Calculated properties

Crystal & Space group & Case & Method & Remark & Shortest P-Pd distance [Å] & Distance of P from the nearest ideal Pd site [Å] \\
\hline
palladium & Fm$\bar{3}$m, No. 225 & P interstitial (P$_{\mathrm{i}}$), most stable position, P coordination: 6 Pd & r²SCAN & run without spin, though r2SCAN would give the crystal moments & 2.17 & 1.96 \\